DFT results

At the r2SCAN level, NiIrGe₂ (Pmc2₁) shows a calculated E_gap of 0.00 eV. At the r2SCAN level, the (210) surface of ScW₇Mo₂₄ (Fm3̄m) shows a surface formation energy of 3.39 J m-2. At the r2SCAN level, the (001) surface of Nd₂MnN₃ (Immm) shows a surface formation energy of 1.30 J m-2. At the RPBE level, the (001) surface of Nb₅Os (Cmmm) shows a RPBE molecular adsorption energy of N₂ of -1.93 eV. According to r2SCAN, MgTaPt₆ (Fm3̄m) has a shear modulus of elasticity of 110 GPa and an elastic modulus of 288 GPa. At the r2SCAN+U level, Dy₂BiFeO₇ (Imma) shows a shear modulus of elasticity of 91 GPa and an elastic modulus of 233 GPa. According to harmonic phonons (r2SCAN, with PBEsol+U's Born charges), Ca₃Cu₁₂MgSn₁₆O₄₈ (Fmm2) (element: Mg) has a one-dimensional root-mean-square displacement of magnesium at 0 K from r2SCAN of 0.0763 angstrom and a one-dimensional root-mean-square displacement of magnesium at 298 K from r2SCAN of 0.185 angstrom. According to PBEsol, the (202̄1) surface of SrPd₂Pt₃ (P6/mmm) has a surface formation energy of 1.64 J m-2. According to r2SCAN, the (100) surface of zircon-type ScVO₄ (I4₁/amd) has a valence band maximum below the vacuum level of 7.88 eV. At the r2SCAN+rVV10 level, Ba₈Ti₃Nb₄O₂₄ (P3m1) shows an atomic volume of 13.9 Å³ per atom. At the r2SCAN level, SrAl₂Sb₂O₇ (R32) shows an atomic volume of 16.1 Å³ per atom. According to r2SCAN, the (110) surface of Na₁₅Pb₄ (I4̄3d) has a surface formation energy of 0.31 J m-2.